DFT-LDA run on trigonal Mg3Bi2, copper substituting for magnesium (CuMg) (6-fold site), 1 in 18 finished: computed gap between filled and empty levels = 0.000 eV
GW (G₀W₀@PBE) run on GaAl3PSbAs2 (No. 6) finished: computed band gap = 1.28 eV
DFT (PBE) run on HfZrO4(010) surface (No. 11), 3.6 Å film finished: electron affinity = 2.39 eV
DFT (PBE) run on wurtzite ZnSe, neutral carbon interstitial defect (C_i), 36-atom cell finished: computed widest gap near the Fermi level = 0.529 eV, computed gap between filled and empty levels = 0.136 eV [measured: undoped ZnSe (wurtzite, P63mc): band gap = 2.8 eV]
DFT (PBEsol) run on WSiC2 (R3m) finished: lowest optical phonon at the zone centre (negative if imaginary) = 133.2 cm⁻¹
DFT (PBEsol) run on HfCoNiSi2 (No. 12), neutral vacancy on the nickel sublattice (VNi), 30-atom cell, from the pure elements finished: defect formation energy = 1.30 eV
DFT (PBE) run on BaSrSi4 (No. 164) finished: lattice constant a = 4.031 Å, lattice constant c = 10.47 Å
DFT (PBE) run on AlCu (P-6m2), (11-20) surface, 7.0 Å film finished: density of states within about 0.2 eV of the Fermi level = 0.313 states/eV per atom
DFT (PBEsol) run on Pb3Se2Te (I4/mmm), (110) surface, 9.3 Å film finished: ionization potential = 4.41 eV
HSE06@PBE run on tetragonal HfO2(100) surface, 5.3 Å film finished: computed smallest direct gap = 4.115 eV [measured: bulk HfO2 (phase not stated): smallest direct gap = 5.9 eV]
MACE-MPA-0 (machine-learned potential) run on AlInO3(10-10) surface (No. 194), 8.5 Å film finished: surface energy = 0.88 J/m²
rev-vdW-DF2 run on CuCrTe2 (No. 115), nanosheet, 3 layers finished: net moment = 0.75 μB per atom
r2SCAN meta-GGA run on ScAlN2 (P3m1), (11-20) surface, 10.0 Å film finished: electron affinity = 1.81 eV
DFT-LDA run on Ga4TeSSe2 (P3m1), Sb substituting for S, 1 in 4 (remark: doubtful: it includes the strain energy of another functional's geometry) finished: substitution energy = 1.68 eV
DFT-LDA run on Bi2O2Te (No. 139) finished: density of states within about 0.4 eV of the Fermi level = 0.055 states/eV per atom
DFT (PBE) run on Cs2RbSn3I9 (No. 164) finished: energy of formation = -1.06 eV per atom
PET-MAD-S 1.6 (machine-learned potential) run on Si3CGe2 (I-4m2), neutral Ge vacancy, 30-atom cell, from the pure elements finished: defect formation energy = 1.02 eV
RPBE+D3 run on Ag2BrI (R3m), (11-20) surface, 8.9 Å film finished: computed smallest direct gap = 1.868 eV
DFT (PBE) run on TaNbC2 (P4/mmm), Ti substituting for Ta, 12.5% Ti finished: density of states within about 0.4 eV of the Fermi level = 0.335 states/eV per atom
PET-OMat-S+D3(BJ) (machine-learned potential) run on InGaTe2, sheet (remark: doubtful: the cell and its end members may not have kept one structure) finished: energy of mixing from GaTe and InTe as such sheets = 6.611 meV/atom
PW91 run on chalcopyrite MgSiN2 (I-42d), (110) surface, 8.2 Å film finished: ionization potential = 5.34 eV
HSE06 hybrid DFT run on MgO, neutral vacancy on the magnesium sublattice (VMg), 54-atom cell finished: computed widest gap near the Fermi level = 6.000 eV, computed gap between filled and empty levels = 0.000 eV, net spin moment of the cell = 2 μB, largest spin moment on one atom = 0.239 μB [measured: undoped MgO (magnesia, Fm-3m): band gap = 7.8 eV]
LDA+U run on Pb2ZrTiO6 (No. 99) finished: volume = 13.2 Å³ per atom
DFT (PBE) run on Si2CN4 (Aea2), (100) surface, 8.3 Å film finished: electron affinity = 2.87 eV
DFT-LDA run on hexagonal WN(11-20) surface (No. 187), 10.0 Å film finished: work function = 4.76 eV [measured: WN (phase not stated): work function = 5 eV]
revPBE run on Y2AlSi2(100) surface (No. 71), 12.2 Å film finished: density of states within about 0.2 eV of the Fermi level = 0.597 states/eV per atom
DFT (PBEsol) run on YNbO4 (P2/c) finished: bulk modulus = 161 GPa
DFT (PBE) run on NaLiMn2S4 (No. 25), arsenic substituting for sulfur (AsS) (site 1 of 4), 25% As (remark: not the ground state) finished: lattice constant a = 3.518 Å, lattice constant b = 5.102 Å, lattice constant c = 8.349 Å, mean distance from the doped site to its 2 nearest neighbours = 2.503 Å, change in volume per atom = 6.316 %
PW91 run on cubic CdS (No. 216) finished: computed smallest direct gap = 1.126 eV [measured: band gap = 2.4 eV (zincblende, 300 K, direct)]
PBE+D3(BJ) run on MoWS2Te2 (No. 156), neutral vacancy on the tellurium sublattice (VTe) (next to 3 Mo), 24-atom cell (remark: doubtful) finished: net spin moment of the cell = 0.125 μB, largest spin moment on one atom = 0.040 μB
DFT (PBEsol) run on Cd3HgMgSe5 (No. 8) finished: mean electron mass = 0.05 electron masses
revPBE run on Hf6Al2CN (C2/m), (110) surface, 12.7 Å film finished: density of states within about 0.2 eV of the Fermi level = 0.728 states/eV per atom